With HSE, we obtain for SrYAl3Ga (R3m, No. 160) an electronic density of states near the Fermi level (within about 0.4 eV) of 0.433 states/eV per atom, an arithmetic mean of the Voigt and Reuss shear moduli of 45.33 GPa, an E_VRH of 110.1 GPa, a max. Γ phonon freq. (computed cell) of 335.2 cm^-1, a formation energy referenced to the F-43m phases of SrYAl4 and SrYGa4 of -6.303 meV atom⁻¹ and a ν_VRH of 0.214.